{"formula": "AuGaH4", "sg": "Cmmm", "xc": "PBE+D3(BJ)", "remark": "doubtful", "atomic volume [Å³/atom]": 11}